Within hybrid DFT (HSE06), Al7PAs4Sb2 (R3m) is found to have a computed lowest direct bandgap of 1.500 eV.

Within hybrid DFT (HSE06), FrLuO2 (P63/mmc) is found to have a computed lowest direct bandgap of 4.266 eV, a direction-averaged hole mass mh (harmonic mean) of 0.803 mₑ, an arithmetic mean of the Voigt and Reuss shear moduli of 45.31 GPa, an E_Hill of 116.1 GPa, a C11 of 203.1 GPa and a C12 of 58.66 GPa.

the indium gallium nitride In2GaN3 (P-3m1, trigonal) (cell parameters taken from Sc2GaN3) was studied in GLLB-SC, where its computed lowest direct bandgap equals 2.205 eV.

Within hybrid DFT (HSE06), ordered In0.4Al0.6N (R3m, rhombohedral) (external pressure of 10 GPa) is found to have a computed lowest direct bandgap of 2.238 eV.

tolovkite (IrSSb) was studied in DD-r2SCANH, where its computed lowest direct bandgap equals 2.207 eV.

Within DFT (r2SCAN), the silver thallium telluride AgTlTe (Pnma, orthorhombic) ((001) biaxial strain, ε = -0.8%) is found to have a computed lowest direct bandgap of 0.994 eV.

the strontium calcium tin oxide SrCaSn2O6 (Imm2, orthorhombic) was studied in HSEsol+SOC, where its computed lowest direct bandgap equals 3.720 eV.

ordered Sc0.6Al0.4N (R-3m, rhombohedral) ((0001) biaxial strain, ε = +1%) was studied in DFT-LDA, where its computed lowest direct bandgap equals 1.474 eV.

Within HISS, In2Ga2AsP2Sb (P2) (+1% biaxial strain in the (100) plane) is found to have a computed lowest direct bandgap of 0.876 eV, a total energy per atom referenced to zero strain of 1.760 meV atom⁻¹ and a mean biaxial stress (tension positive) of 1.104 GPa.

BiSbTe5 (Cm, monoclinic) was studied in evGW0@r2SCAN, where its computed lowest direct bandgap equals 0.762 eV.

Within DFT (PBEsol), AsCsKLi4P (Pmm2, orthorhombic) (cell parameters taken from CsRbLi4AsP) is found to have a computed lowest direct bandgap of 0.642 eV.

Pb3PtS7Te (R3m) (on the lattice of Sn3PtS7Te) was studied in MS-PBEl (remark: doubtful: the gap is so narrow that the bands may be crossed or inverted), where its computed lowest direct bandgap equals 0.118 eV.

Within DFT (r2SCAN), HfS8Si2Ti (I-4m2, tetragonal) (-2.25% [100] uniaxial strain) is found to have a computed lowest direct bandgap of 1.330 eV.

Within PBEsol+D3(BJ), Br6Na2Te (Fm-3m, cubic) is found to have a computed lowest direct bandgap of 1.864 eV.

Within DFT (r2SCAN), the francium lutetium telluride FrLuTe2 (P6_3/mmc, hexagonal) is found to have a computed lowest direct bandgap of 2.006 eV.

Al4As4GaP (I-4m2, tetragonal) was studied in M08-SO, where its computed lowest direct bandgap equals 3.921 eV.

BGa2P3 (P3m1, trigonal) ((0001) biaxial strain, ε = -2.25%) was studied in hybrid DFT (HSE06), where its computed lowest direct bandgap equals 1.923 eV.

K2CaHfS4 (P2/m) was studied in QSGW, where its computed lowest direct bandgap equals 3.279 eV.

Bi2Se3 (P21/m) was studied in hybrid DFT (HSE06), where its computed lowest direct bandgap equals 1.257 eV. In experiments on Bi2Se3 (tetradymite, R-3m), the band gap is 0.27 eV (298 K).

hexagonal La2O3 (P-3m1) (+2% uniaxial strain along [1-100]) was studied in DD-RSH-CAM, where its computed lowest direct bandgap equals 6.478 eV. In the lab, La2O3 (C-form, Ia-3) shows an optical gap of 5.6 eV (film, onset of strong absorption, UV absorption edge).

Within RS-DDH, CdClIO2PbSr (Cm, monoclinic) (cell parameters taken from CaPbCdO2ICl) is found to have a computed lowest direct bandgap of 4.532 eV.

PS (C2/c) was studied in r2SCAN+D3(BJ), where its computed lowest direct bandgap equals 2.252 eV.

the Nb-Ir-Pb compound NbIrPb (F-43m, cubic) (cell parameters taken from NbIrSn) was studied in GW (G0W0@PBEsol), where its computed lowest direct bandgap equals 1.883 eV.

AlCuSe4Si (I-4, tetragonal) was studied in DFT-LDA, where its computed lowest direct bandgap equals 1.828 eV.

Within HISS, HgSeTe2Zn2 (Imm2, orthorhombic) (+1% [010] uniaxial strain) is found to have a computed lowest direct bandgap of 1.414 eV, a total energy per atom referenced to zero strain of 0.570 meV atom⁻¹ and a uniaxial stress (tension positive) of 0.642 GPa.

Within DFT (r2SCAN), the barium lead fluoride Ba2PbF6 (Immm, orthorhombic) is found to have a computed lowest direct bandgap of 5.760 eV.

Au2CdSiTe4 (I-42m, tetragonal) (cell parameters taken from Au2ZnSiTe4) was studied in PBE0, where its computed lowest direct bandgap equals 1.123 eV.

Within SCAN0, the scandium indium sulfide ScInS2 (R-3m, rhombohedral) (-1.5% (0001) biaxial strain, out-of-plane dimension fixed) is found to have a computed lowest direct bandgap of 3.179 eV.

Al2NbO8P (Cmmm, orthorhombic) was studied in hybrid DFT (HSE06), where its computed lowest direct bandgap equals 2.693 eV.

Within hybrid DFT (HSE06), ordered Ge0.625Si0.375 (Cm, monoclinic) ((010) biaxial strain, ε = +1%) is found to have a computed lowest direct bandgap of 1.246 eV, a total energy per atom referenced to zero strain of 2.582 meV atom⁻¹ and a mean biaxial stress (tension positive) of 1.874 GPa.

Within optB88-vdW, SrMg2P2O8 (P-3) is found to have a computed lowest direct bandgap of 4.824 eV.

Cd3Hg2S2Te3 (R3m, rhombohedral) was studied in r2SCANh, where its computed lowest direct bandgap equals 0.165 eV.